First-principles data

r²SCAN predicts that CaCu3Al2 in P6/mmm has a Drude plasma frequency of 5.63 eV, a square root of the mean-square Fermi velocity of 7.53 ×10⁵ m/s, a ρ·λ of 12.7 ×10⁻¹⁶ Ω m², a minimum plasma energy ħω_p of 4.99 eV, a maximum plasma frequency of 6.75 eV and a product of resistivity and electron mean free path along the most favourable axis of 10.1 ×10⁻¹⁶ Ω m².
r²SCAN gives Sc3PtO in Cmcm a width of the photon-energy range with hyperbolic dispersion of 0.00 eV and a mean interband ε″ (800–2500 nm) of 31.
r²SCAN predicts that Sc2Ir5InSi2 in P4/mbm has a density of states at the Fermi level with spin-orbit coupling of 0.27 per eV per atom.
r²SCAN gives TlPr(SeO3)2 in C2/c an effective hole mass along a direction 4° from the a axis of 2.0 m₀, a hole effective mass along b of 2.1 m₀ and an effective hole mass along a direction tilted 4° from the normal to the a–b plane of 21 m₀.
r²SCAN predicts that Ti2MoIr in P4/mmm has a density of states at the Fermi level of 0.63 per eV per atom.
r²SCAN predicts that Sr2Mg5Al5 in Pmmm has a density of states at the Fermi level of 0.39 per eV per atom.
r²SCAN predicts that Sr2ZnIn4Ga3 in P-4m2 has a formation energy of -0.41 eV per atom.
r²SCAN predicts that AgPd2O4 in Fd-3m has a mean atomic volume of 12.7 Å3/atom.
HSE gives CaNb(PO4)2 in C2/m a calculated VBM–CBM gap of 2.36 eV.
r²SCAN+U predicts that Cu2PuO2(PO4)2 in C2/m has a P 3p electron count per atom (filled states) of 1.0, a phosphorus 3p band centre (filled states only, valence band top at zero) of -5.23 eV, an O 2p electron count per atom (filled states) of 4.8 and an oxygen 2p band centre (filled states only, valence band top at zero) of -3.06 eV.
r²SCAN gives Ta3Ga7 in C2/m a formation energy of -0.13 eV per atom.
r²SCAN+U+rVV10 gives LiTlCuBr4 in P-1 a shortest Cu–Br distance of 2.37 Å, a shortest Li–Br distance of 2.58 Å and a shortest Tl–Br distance of 3.32 Å.
r²SCAN+U+rVV10 predicts that Rb2CuVCl6 in P-3m1 has an electric field gradient (EFG) Vzz at chlorine nuclei of -7.36 ×10²¹ V/m², an EFG asymmetry parameter η at the Cl site of 0.94, a magnitude of the Cl quadrupole coupling constant of 14.5 MHz and a highest Cl NQR frequency of 8.27 MHz.
r²SCAN predicts that cryolite-type Na3CuF6 in P21/c has a ⟨q_Bader⟩(Na) of 0.91 e, a ⟨q_Bader⟩(Cu) of 1.75 e and a ⟨q_Bader⟩(F) of -0.75 e.
r²SCAN+U shifted to the HSE06 gap predicts that CeVO3 in P21/c has a refractive index (589 nm, 4° from c) of 2.22, a refractive index n at 3° from [010] (λ = 589 nm) of 2.24 and an index of refraction along a at a wavelength of 589 nm of 2.50.
r²SCAN+U+rVV10 predicts that CrF3·3H2O in R3m has a spin splitting between the valence band edges of 1.63 eV and a spin splitting between the conduction band edges of 0.70 eV.
r²SCAN predicts that Sc2Ni2Ga in C2/c has an average QTAIM atomic volume of Sc of 11.4 Å3, an average QTAIM atomic volume of Ni of 18.2 Å3 and an average QTAIM atomic volume of Ga of 19.5 Å3.
r²SCAN predicts that Zr2Ni2Zn3 in C2/m has a density of states at the Fermi level of 0.50 per eV per atom.
r²SCAN gives V5Cr4Ni in P4/mmm a net magnetic moment μ of 0.06 μB per atom.
r²SCAN gives Cs3Sr2NpO6 in C2/m a formation energy of -2.59 eV per atom.
r²SCAN+U+rVV10 predicts that Tl2MnBr2Cl2 in C2/m has an electric field gradient (EFG) Vzz at thallium nuclei of -6.02 ×10²¹ V/m², an EFG asymmetry parameter η at the Tl site of 0.62, an electric field gradient (EFG) Vzz at manganese nuclei of -3.87 ×10²¹ V/m², an EFG asymmetry parameter η at the Mn site of 0.36, a magnitude of the Mn quadrupole coupling constant of 30.9 MHz and a highest Mn NQR frequency of 9.05 MHz.
r²SCAN+U predicts that MgNiNpO6 in C2/c has a modulus of the Ni atomic spin moment with SO coupling of 0.98 μB.
r²SCAN+rVV10 predicts that Sr3CeTh2P6 in C2/m has a mean atomic volume of 27.1 Å3/atom.
r²SCAN predicts that TaAl in Cmmm has a modulus of elasticity in shear of 67.3 GPa, an E of 178 GPa, a Poisson ratio of 0.32, a ρ_calc of 10.4 g cm⁻³, a bulk modulus (K) of 166 GPa and a universal anisotropy factor AU of 8.1.
r²SCAN gives Mg2FeRuP2 in Ibam a formation energy of -0.53 eV per atom.
r²SCAN gives BaNi2Sn2 in C2/m a shortest Ni–Sn distance of 2.51 Å and a shortest Ba–Ni distance of 3.34 Å.
r²SCAN+rVV10 shifted to the HSE06 gap predicts that K2HfBr5Cl in I4mm has an ordinary refractive index at 589 nm of 1.92 and an index of refraction along c at a wavelength of 589 nm of 1.90.
r²SCAN predicts that NbPd14Ag in P4/mmm has an optical absorption per unit volume of a small spherical particle in water between 400 and 700 nm of 14 μm²/μm³ and an optical absorption per unit volume of a small spherical particle in water between 700 and 1350 nm of 3.0 μm²/μm³.
r²SCAN predicts that Hf5Ir3 in P63/mcm has a density of states at the Fermi level with spin-orbit coupling of 0.89 per eV per atom and an E_coh with spin-orbit coupling of 7.03 eV per atom.
r²SCAN+U predicts that MgCrF6 in P312 has an E(VB) − E(VB−1) in the spin channel of the valence-band maximum of 0.06 eV.
r²SCAN gives Sc5Ru3 in P4/mmm a reflectivity at 450 nm of 41 %, a reflectivity at 550 nm of 45 %, a reflectivity at 633 nm of 51 % and a reflectivity at 650 nm of 53 %.
r²SCAN predicts that CoZnGa4 in Ibam has an unscreened Drude ħω_p of 3.62 eV, a smallest eigenvalue of the unscreened plasma frequency tensor of 3.27 eV, an energy of the lowest plasmon mode of 14.26 eV, a solar absorptance αs (opaque) of 40 %, a daylight transmission at 10 nm thickness of 18 % and a width of the photon-energy range with hyperbolic dispersion of 0.00 eV.